HgS₂ [C2/c] was studied in DFT-r2SCAN, where its bulk elastic modulus equals 17 GPa. Within DFT-r2SCAN, Mg₂Ni₄Cr₃Mo₃O₂₄ [Amm2] is found to have a bulk elastic modulus of 77 GPa. platinum cobaltate delafossite was studied in DFT-r2SCAN, where its bulk elastic modulus equals 264 GPa. Within DFT-r2SCAN, BaAgCuSiTe₄ [P3₁] is found to have a bulk elastic modulus of 37 GPa. NaZr2(PO4)3 [R-3c] was studied in r²SCAN+rVV10, where its bulk elastic modulus equals 95 GPa. germanium disulfide [P4₂/nmc] was studied in r²SCAN+rVV10, where its bulk elastic modulus equals 35 GPa. In experiments on GeS2 (amorphous), the bulk modulus is 13.5 GPa. Sr2BeAl [R3m] was studied in r²SCAN+rVV10, where its bulk elastic modulus equals 21 GPa. Ru2InGa4Al [Pnnm] was studied in DFT-r2SCAN, where its bulk elastic modulus equals 116 GPa. Within DFT-r2SCAN, Zn₄GeO₆ [P3] is found to have a bulk elastic modulus of 88 GPa. Within r²SCAN+rVV10, RbHfNOF₆ [P3m1] is found to have a bulk elastic modulus of 23 GPa. HfNbBi₂ [P4mm] was studied in r²SCAN+D4, where its bulk elastic modulus equals 45 GPa. ZnAlPSe [R3m] was studied in r²SCAN+rVV10, where its bulk elastic modulus equals 79 GPa. Mn₃Sb [P6₃/mmc] was studied in DFT-r2SCAN, where its bulk elastic modulus equals 65 GPa. barium magnesium niobate [P3̄m1] was studied in DFT-r2SCAN, where its bulk elastic modulus equals 142 GPa. Within r²SCAN+D4, Pt₃As₂Se₉ [P31m] is found to have a bulk elastic modulus of 30 GPa. PtTiO₄ [Cmmm] was studied in r²SCAN+U, where its bulk elastic modulus equals 254 GPa.